First-principles data

With rev-vdW-DF2, we obtain for an ordered monolayer of the silanetriol C11H26O4Si (O-H* + R-Si(OH)3 → O-Si(OH)2R* + H2O, R = 11-hydroxyundecyl) on α-quartz SiO2(0001) with 9.7 geminal silanols per nm² (3.25 molecules per nm², 2 per cell) (remark: this kind of calculation missed its lab check; such tilts were far too large; the silanes aren't cross-linked; includes a rearrangement of the surface) an average chain tilt angle with respect to the surface normal of 54 degrees. With ωB97X-D3(BJ), we obtain for the gas-phase addition of SiH2Cl2 to MoO2I2 to form MoO(SiH2ClO)ClI2 a ΔS‡(298 K, 1 bar) relative to separated reactants on the singlet surface of -182.6 J/(mol K) and a vibrational zero-point component of Δ‡H on the singlet PES referenced to the separated reactants of 3.5 kJ mol⁻¹.